Calculated properties

At the HISS level, KSe8 (space group I4/mmm) shows a computed bandgap energy of 0.0 eV.

According to PET-OMAD-S (machine-learned potential), ScInS2 (space group P63/mmc) has a volume of 21 Å³/atom.

At the HSE06 level, PbCd3S4 (space group Cm) shows an a of 15.10 Å, a lattice constant b of 4.257 Å, a unit cell dimension c of 6.971 Å, a ρ_calc of 5.272 g/cm³, an average nearest-neighbour interatomic distance of 2.563 Å and a conventional-cell β of 109.0 deg.

At the r2SCAN level, Rb2SeF4Br2 (space group I4/mmm) shows an a of 7.190 Å, a unit cell dimension c of 9.042 Å, a ρ_calc of 3.451 g/cm³ and an average nearest-neighbour interatomic distance of 2.280 Å.